Simulation summary

DFT-PBEsol run on monoclinic HfWO5 in Pm, -2% biaxial strain in the (010) plane finished: strain normal to the (010) plane = 0.243 %
DFT-PBEsol run on orthorhombic Hf2TiN3 in Immm, +3% biaxial strain in the (010) plane finished: strain normal to the (010) plane = -1.161 %
DFT-r2SCAN run on tetragonal KBa4Sb3O in I4/mcm, -0.75% biaxial strain in the (010) plane finished: strain normal to the (010) plane = 0.532 %
DFT-PBE run on monoclinic AuInO3 in C2/c, -3% biaxial strain in the (010) plane finished: strain normal to the (010) plane = 1.377 %
DFT-PBEsol run on Zn2BiNbN4 in Pm, +1.5% biaxial strain in the (010) plane finished: strain normal to the (010) plane = -0.836 %